Calculated properties

Compound & Case & Functional & Remark & Zinc 2p3/2 ionisation energy referred to the adsorbate-free surface's vacuum level after calibration against a single measured line [eV] \\
\hline
clean a-InGaZnO$_{4}$ slab & surface Zn atom (bonded to 3 O, and to Cl of the adsorbate; 0.8 Å below the adsorbate-free surface's top heavy atom; one of 2 alike) beside reacted Cl2 (split into Cl (on Zn) and Cl (on O and Zn)), surface coverage 0.86 nm⁻² & PBEsol ΔSCF on r²SCAN+rVV10 geometries & its lab check passed, but had no case like this; one small patch, and a learned potential made the glass; its calibration, in a metal, may not carry over; other products may be lower & 1027.85 \\
hydroxylated wurtzite ZnO(0001), with 5.6 bridging OH per nm² & surface Zn atom (bonded to 4 O, and to O of the adsorbate; 1.1 Å below the adsorbate-free surface's top heavy atom) beside reacted acetic acid (split into C2H3O2 (on Zn) and H (on O)), coverage 0.92 per nm² & PBEsol ΔSCF on r²SCAN+rVV10 geometries & the slab has an unscreened polarization field; the slab's own field lowers the top's lines by roughly 0.2 eV against the substrate's; its calibration, in a metal, may not carry over; other products may be lower & 1024.26 \\